{"formula": "CN adlayer on the Al-terminated γ-TiAl(110) surface", "case": "periodic surface cell of 1.37 square nanometres", "xc": "RPBE//rev-vdW-DF2", "remark": "not checked against measurements; the surface itself rearranges; at best metastable in rev-vdW-DF2; may be far too high, as forms that rebuild the surface were set aside", "mean formation energy per adsorbate (14.6 per nm², against CH4(g), NH3(g) and H2(g)) [eV]": 2.30}
{"formula": "reaction Co(iPr-dad)* → Co(CH3CH(CH3)NCHCHNC(CH3)CH3)* + H* on Al/Co-terminated CoAl(110)", "case": "iPr-dad: 1,4-diisopropyl-1,4-diazabutadiene", "xc": "rev-vdW-DF2", "remark": "this method puts whole depositions too far uphill", "reaction energy (each species adsorbed separately) [eV]": -0.33}
{"formula": "unsaturated Si bond (backing atoms Ge, Ge, O) in the vicinity of the boundary between HfO2/SiO2 and Si0.75Ge0.25(001) constrained to the Si in-plane lattice parameter", "case": "0.4 Å into the Si0.75Ge0.25 from interface 4, the lower (001) face of Si0.75Ge0.25 against SiO2, total charge 0, reaction: among the atoms of Si-H + HCl, a step that breaks Si-H, O-H and Hf-Cl and forms Si-Cl and H-H", "xc": "r2SCAN+rVV10", "remark": "one path at one site in one model; a more direct path may be much lower; not checked against measurements", "energy of the transition state relative to the neutral passivated site alone and HCl in the gas [eV]": 0.12}
{"formula": "gaseous Ni(CO)2(N2)", "case": "name: dicarbonyl(dinitrogen)nickel", "xc": "ωB97X-D3(BJ)", "Hirshfeld charge on the Ni atom [e]": -0.01, "Hirshfeld charge on each carbonyl ligand [e]": -0.03, "Hirshfeld charge on the dinitrogen ligand [e]": 0.07}